{"compound": "baddeleyite-type HfO2", "system": "Ti–S complex (Ti_Hf–S_O), charge -2, spin 1, on the O site with 3 Hf at a mean 2.08 Å, about C1 symmetry, nucleus: Hf with 6 O at 2.05 to 2.32 Å and 1 S at 2.36 Å, 4.42 Å from the atom with the most spin", "method": "PBEsol on HSE06 geometries", "remark": "hardly checked against measurements for such a metal; the isotropic part lacks core polarization", "¹⁷⁷Hf Fermi contact hyperfine interaction [MHz]": 5.80, "axial part (A∥ − A_iso)/2 of the ¹⁷⁷Hf hyperfine tensor [MHz]": 0.31}